Simulation summary

Q: What does HISS give for H_i near the m-HfO2(001)/a-SiO2 interface (distance to interface 1 = 0.5 Å, in a-SiO2, CN(O) = 1 at q = +1, CN(Hf) = 2 at q = -1) (remark: one site in one model; the H stays a proton, with its electrons on the stack's own atoms; its depth differs with its charge; the same calculation in HSE06 missed its lab check)?
A: The effective correlation energy U (charge 0) is -2.27 eV.

Q: What does HISS give for N on O's site in amorphous In-Ga oxide (In:Ga = 3:1) (at an O site originally bonded to In at 2.06 Å, In at 2.07 Å, In at 2.10 Å) (remark: a learned potential made the glass; not checked against measurements, and a related check on crystals missed; a single hole may be bound too weakly; one site in one model)?
A: The effective correlation energy U is 1.08 eV.

Task: estimate the HSE06 (relaxed in HSE06) result for O-site N in amorphous In-Zn mixed oxide ([In]:[Zn] = 5:1) (averaged over sites) (remark: a learned potential made the glass; not checked against measurements, and a related check on crystals missed).
Answer: effective correlation energy U -0.08 eV

Q: What does DD-PBE0 give for an interstitial O2 molecule in amorphous In-Ga-Zn oxide (In:Ga:Zn = 4:2:3) (mean over sites next to voids) (remark: a learned potential made the glass; not checked against measurements, and a related check on crystals missed)?
A: The effective correlation energy U is 0.53 eV.

Task: estimate the TASK result for near-interface oxygen vacancy in a-La2O3/a-HfO2 (4-coordinated site (all La) in amorphous La2O3, 3.5 Å away from interface 2) (remark: one site in one model; a nearby site is lower; a lower state of another sort isn't counted; includes a wider rearrangement of the stack; not converged with the cell's size; a lower structure may be missing; the same calculation in HSE06 missed its lab check).
Answer: effective correlation energy U (charge +1) 1.27 eV

Q: What does r²SCAN give for a two-Si-backed N dangling-bond trap near the Si3N4-on-Si(001) interface (0.1 Å into the a-Si3N4 from interface 2) (remark: one site in one model; the same calculation in HSE06 missed its lab check)?
A: The effective correlation energy U (charge 0) is 1.54 eV.

Q: What does DD-PBE0 give for one N atom replacing one O atom in a-InGaZnO4 (on O site, pre-defect bond distances to Ga/Zn/In = 1.89/1.95/2.12 Å) (remark: a learned potential made the glass; not checked against measurements, and a related check on crystals missed; a single hole may be bound too weakly; one site in one model; includes a lasting rearrangement of the glass)?
A: The effective correlation energy U is 0.09 eV.

Task: estimate the HISS result for an N vacancy near the interface of Si3N4 on the polar faces of Al0.25Ga0.75N (3.7 Å inside the a-Si3N4 layer, measured from interface 2 with the N-face (000-1) of Al0.25Ga0.75N, site bonded to 3 Si atoms) (remark: one site in one model; includes a wider rearrangement of the stack; the defect moves or rebonds away from this site; not converged with the cell's size; the same calculation in HSE06 missed its lab check).
Answer: effective correlation energy U (charge +2) -3.08 eV

Task: estimate the HSE06 (relaxed in HSE06) result for the N_O defect in a-In-Ga-Zn-O with a cation ratio of In:Ga:Zn = 3:1:2 (on a fourfold-coordinated O site with In neighbors at 2.10, 2.18, 2.21 and 2.27 Å in the defect-free host) (remark: a learned potential made the glass; not checked against measurements, and a related check on crystals missed; one site in one model; includes a lasting rearrangement of the glass).
Answer: effective correlation energy U -0.37 eV

Task: estimate the HSE result for self-trapped holes (a peroxide at charge +2) in amorphous Ga-Zn oxide (Ga:Zn = 1:5) (on atoms within a few Å of an O site at the top of the valence band, originally bonded to Zn at 1.89 Å, Zn at 1.90 Å, Zn at 1.92 Å) (remark: a learned potential made the glass; not checked against measurements, and a related check on crystals missed; a single hole may be bound too weakly; one site in one model).
Answer: effective correlation energy U -0.15 eV

Task: estimate the HSE06 (relaxed in HSE06) result for the N_O defect in a-In-Ga-Zn-O with a cation ratio of In:Ga:Zn = 2:3:1 (site: O, original bond lengths: O–Ga 1.87 and 2.04 Å, O–In 2.26 and 2.41 Å) (remark: a learned potential made the glass; not checked against measurements, and a related check on crystals missed; one site in one model; may include the glass's own relaxation).
Answer: effective correlation energy U 0.01 eV

Q: What does DD-PBE0 give for the N_O defect in a-In-Ga-Zn-O with a cation ratio of In:Ga:Zn = 1:1:4 (averaged over sites) (remark: a learned potential made the glass; not checked against measurements, and a related check on crystals missed; a single hole may be bound too weakly)?
A: The effective correlation energy U is 0.27 eV.

Task: estimate the HSE06 (relaxed in HSE06) result for N on O's site in amorphous In-Ga-Zn oxide (In:Ga:Zn = 1:1:2) (at an O site originally bonded to Zn at 1.97 Å, In at 2.12 Å, In at 2.17 Å, In at 2.30 Å) (remark: a learned potential made the glass; not checked against measurements, and a related check on crystals missed; one site in one model).
Answer: effective correlation energy U -0.30 eV

Q: What does TASK give for an O vacancy near the interface of amorphous Al2O3 on amorphous SiO2 (4.4 Å into the amorphous Al2O3 from interface 1, at a site bonded to 3 Al) (remark: one site in one model; the same calculation in HSE06 missed its lab check)?
A: The effective correlation energy U (charge -1) is -0.34 eV.

Q: What does HSE give for a Ga dangling bond (backed by two As and one O) near the interface of Al2O3 on cation-terminated In0.5Ga0.5As(001) (0.4 Å into the In0.5Ga0.5As from interface 1, the upper cation-terminated (001) face of In0.5Ga0.5As against Al2O3) (remark: one site in one model; this method failed its lab check on Si and SiC)?
A: The effective correlation energy U (charge 0) is 0.10 eV.

Task: estimate the HISS result for near-interface O vacancy in Al2O3/Al0.25Ga0.75N(0001) (3.9 Å inside the a-Al2O3 layer, measured from interface 2 with the N-face (000-1) of Al0.25Ga0.75N, site bonded to 4 Al atoms) (remark: one site in one model; a lower structure may be missing; the same calculation in HSE06 missed its lab check).
Answer: effective correlation energy U (charge +1) -1.14 eV

Q: What does HISS give for amorphous indium gallium zinc oxide (In:Ga:Zn = 1:3:2 in atomic ratio) with interstitial oxygen (at a site where it rests at charge 0 as a peroxide ion, with O bonded to Zn at 1.98 Å, Zn at 2.07 Å, and O bonded to Ga at 1.85 Å, Ga at 2.13 Å) (remark: a learned potential made the glass; not checked against measurements, and a related check on crystals missed; a single hole may be bound too weakly; one site in one model; includes a lasting rearrangement of the glass)?
A: The effective correlation energy U is -0.77 eV.

Task: estimate the HISS result for near-interfacial H_i defect in an a-Al2O3/a-In3GaZn2O8 stack (distance to interface 1 = 5.8 Å, in a-Al2O3, CN(O) = 1 at q = +1, CN(Al) = 2 at q = -1) (remark: one site in one model; its depth differs with its charge; the same calculation in HSE06 missed its lab check).
Answer: effective correlation energy U (charge 0) -3.34 eV

Q: What does HSE06 (relaxed in HSE06) give for self-trapped holes (a peroxide at charge +2) in amorphous In-Ga-Zn oxide (In:Ga:Zn = 5:1:6) (on atoms within a few Å of an O site at the top of the valence band, originally bonded to Zn at 1.87 Å, Zn at 1.87 Å, Zn at 1.93 Å) (remark: a learned potential made the glass; not checked against measurements, and a related check on crystals missed; one site in one model)?
A: The effective correlation energy U is -0.83 eV.

Task: estimate the HSE result for a Si dangling bond (backed by three Si, a centre of the Pb family) near the interface of SiO2 on Si(111) (model 2) (1.1 Å into the Si from interface 2) (remark: one site in one model; this method failed its lab check).
Answer: effective correlation energy U (charge 0) 0.86 eV

Task: estimate the HSE06 (relaxed in HSE06) result for the N_O defect in a-In-Ga-Zn-O with a cation ratio of In:Ga:Zn = 5:1:3 (site: O, original neighbors: In 2.07 Å, Zn 2.15 Å, In 2.23 Å, In 2.34 Å) (remark: a learned potential made the glass; not checked against measurements, and a related check on crystals missed; one site in one model; may include the glass's own relaxation).
Answer: effective correlation energy U 0.55 eV

Q: What does TASK give for interstitial H near the interface of HfO2/SiO2 on Si0.75Ge0.25(001) strained to Si (6.6 Å into the Si0.75Ge0.25 from interface 4, the lower (001) face of Si0.75Ge0.25 against SiO2, bonded to 2 Si at charge +1, bonded to 1 Si at charge -1) (remark: one site in one model; the same calculation in HSE06 missed its lab check)?
A: The effective correlation energy U (charge 0) is -0.29 eV.

Task: estimate the HSE06 (relaxed in HSE06) result for O-site N in amorphous In-Zn mixed oxide ([In]:[Zn] = 1:1) (O site coordinated by two Zn (1.95, 2.08 Å) and two In (2.07, 2.14 Å) in the pristine host) (remark: a learned potential made the glass; not checked against measurements, and a related check on crystals missed; one site in one model).
Answer: effective correlation energy U 0.00 eV

Q: What does HISS give for near-interface oxygen vacancy in a-Al2O3/a-InGaZn4O7 (3-coordinated site (all Al) in amorphous Al2O3, 3.0 Å away from interface 2) (remark: one site in one model; includes a wider rearrangement of the stack; not converged with the cell's size; a lower structure may be missing; the same calculation in HSE06 missed its lab check)?
A: The effective correlation energy U (charge +1) is -1.19 eV.